Simulation summary

C8H16MnN6O8 (space group P2_1/c) by r2SCAN+rVV10 => EFG tensor eigenvalue V_zz for Mn 1.61 ×10²¹ V/m², (V_xx − V_yy)/V_zz at the Mn site 0.74, unsigned quadrupole coupling constant (QCC) of Mn 12.9 MHz, Mn NQR frequency ν_NQR (highest line) 3.55 MHz